{"compound": "monoclinic In3P2Sb", "space_group": "No. 8", "system": "cadmium dopant on an indium site (site 6 of 6), 1/18 substitution", "method": "hybrid DFT (HSE06)", "theoretical gap between filled and empty levels [eV]": 0.000}
{"compound": "tetragonal K2VFCl4", "space_group": "No. 123", "system": "neutral potassium vacancy defect, 32-atom cell, chemical potentials of the pure elements", "method": "DFT (r2SCAN)", "formation energy [eV]": 3.90}
{"compound": "Sr2H3B5O11", "space_group": "C2", "system": "neutral B interstitial, 42-atom cell, from the pure elements", "method": "DFT (PBEsol)", "formation energy [eV]": 2.38}
{"compound": "Ta2CuCo3Al3", "space_group": "Amm2", "method": "DFT (r2SCAN)", "volume [Å³ per atom]": 13.4}
{"compound": "hexagonal Sr2Zn3Al", "space_group": "No. 187", "method": "DFT (PBEsol)", "volume [Å³ per atom]": 24.6}
{"compound": "RuSn", "space_group": "Pm-3m", "method": "DFT (PBEsol)", "volume [Å³ per atom]": 16.3}
{"compound": "hexagonal Hf4ZnGaN2", "space_group": "No. 187", "system": "neutral hafnium vacancy defect (site 2 of 2), supercell of 32 atoms", "method": "r2SCAN+SOC", "density of states within about 0.4 eV of the Fermi level [states/eV per atom]": 0.355}
{"compound": "Au2Cu3InSn6", "space_group": "P-3m1", "method": "hybrid DFT (HSE06)", "remark": "doubtful: it includes the strain energy of another functional's geometry", "formation energy [eV per atom]": -0.03}
{"compound": "rhombohedral RbNaTlBi", "space_group": "No. 160", "method": "DFT (PBEsol)", "formation energy [eV per atom]": -0.27}
{"compound": "Heusler FeCo2Ge", "space_group": "No. 225", "system": "aluminum dopant on a germanium site, 1/8 substitution", "method": "DFT (PBEsol)", "substitution energy [eV]": -0.84}
{"compound": "Pb7S2Te5", "space_group": "P-1", "system": "Ge substituting for Pb (next to 3 S and 3 Te), 1 in 14", "method": "PET-MAD-S 1.6 (machine-learned potential)", "substitution energy [eV]": 1.18}
{"compound": "orthorhombic SiO2 (silicon(IV) oxide)", "space_group": "No. 19", "system": "platinum dopant on a silicon site (site 1 of 2), Pt doping level: 6.25%", "method": "hybrid DFT (HSE06)", "theoretical widest gap near the Fermi level [eV]": 2.496, "theoretical gap between filled and empty levels [eV]": 2.073, "net spin moment of the cell [μB]": 2, "largest spin moment on one atom [μB]": 0.797, "experimental value": "undoped SiO2 (phase not stated): band gap = 9.0 eV (indirect)"}
{"compound": "monoclinic MnPt2Cu6(100)", "space_group": "No. 12", "system": "5.3 Å thick film", "method": "PBEsol+DMFT", "remark": "not the ground state", "largest lasting moment of a d shell in the paramagnet [μB]": 3.680, "largest instantaneous moment of a d shell [μB]": 3.803}
{"compound": "cubic CaLa3Se4", "space_group": "No. 221", "system": "neutral calcium vacancy defect, supercell of 32 atoms", "method": "hybrid DFT (HSE06)", "remark": "doubtful", "density of states within about 0.4 eV of the Fermi level [states/eV per atom]": 0.354}
{"compound": "trigonal Ag8Cu", "space_group": "No. 164", "system": "neutral interstitial copper, supercell of 36 atoms", "method": "optPBE-vdW", "density of states within about 0.4 eV of the Fermi level [states/eV per atom]": 0.277}
{"compound": "BeAg2GeS4", "space_group": "I-4", "method": "r2SCAN+D3(BJ)", "mean electronic relative permittivity": 6.487, "long-wavelength refractive index (mean over directions)": 2.547}
{"compound": "Tl4InBr5", "space_group": "I4/m", "system": "(100) surface, 15.5 Å film", "method": "DFT (r2SCAN)", "theoretical smallest direct gap [eV]": 2.252}
{"compound": "trigonal LaYGa2Al2(11-20)", "space_group": "No. 164", "system": "4.3 Å thick film", "method": "DFT (r2SCAN)", "theoretical band gap [eV]": 0.00}
{"compound": "tetragonal LaPdIn4Ga2", "space_group": "No. 123", "method": "r2SCAN+D3(BJ)", "density of states within about 0.4 eV of the Fermi level [states/eV per atom]": 0.284}
{"compound": "orthorhombic IrNiCu2Al4", "space_group": "No. 35", "system": "neutral iridium antisite on the nickel site, supercell of 32 atoms", "method": "hybrid DFT (HSE06)", "density of states within about 0.4 eV of the Fermi level [states/eV per atom]": 0.188}
{"compound": "tetragonal Li4IrO5", "space_group": "No. 87", "method": "DFT (PBEsol)", "bulk modulus [GPa]": 84}
{"compound": "Tl2Cu2SnSe4", "space_group": "Fmm2", "system": "(110) surface, 12.0 Å film", "method": "HISS", "electron affinity [eV]": 4.56}
{"compound": "tetragonal Pt3CuAl2(110)", "space_group": "No. 123", "system": "4.0 Å thick film", "method": "DFT (r2SCAN)", "mean distance to the nearest neighbour [Å]": 2.476, "distance between the film's outermost nuclei [Å]": 2.255, "shortest distance between two atoms [Å]": 2.364}
{"compound": "orthorhombic ZrPdSi", "space_group": "No. 62", "system": "manganese dopant on a palladium site, 1/8 substitution", "method": "MACE-MPA-0 (machine-learned potential)", "substitution energy [eV]": 0.96}
{"compound": "GaAl7P7As", "space_group": "Cm", "method": "r2SCAN+D3(BJ)", "static dielectric constant": 9.8}
{"compound": "cubic YB6 (yttrium hexaboride)", "space_group": "No. 221", "method": "DFT (r2SCAN)", "density of states within about 0.4 eV of the Fermi level [states/eV per atom]": 0.121}
{"compound": "monoclinic CoTiRhSe4(010)", "space_group": "No. 8", "system": "7.0 Å thick film", "method": "hybrid DFT (HSE06)", "remark": "doubtful: it includes the strain energy of another functional's geometry", "surface energy [J/m²]": 0.67}
{"compound": "tetragonal In2GaP2As(100)", "space_group": "No. 119", "system": "4.1 Å thick film", "method": "HSEsol", "ionization energy [eV]": 5.53}
{"compound": "cubic BeTi", "space_group": "No. 221", "system": "neutral titanium antisite on the beryllium site, Be-rich limit, 64-atom supercell", "method": "DFT (PBEsol)", "remark": "doubtful", "formation energy [eV]": 2.03}
{"compound": "cubic VRhSb", "space_group": "No. 216", "method": "DFT (PBEsol)", "theoretical band gap [eV]": 0.00}
{"compound": "cubic Y4Si3", "space_group": "No. 220", "method": "DFT (r2SCAN)", "lattice constant a [Å]": 8.796}
{"compound": "tetragonal ordered HgS0.5Se0.5(110)", "space_group": "No. 122", "system": "12.7 Å thick film", "method": "DFT (PBEsol)", "ionization energy [eV]": 5.35}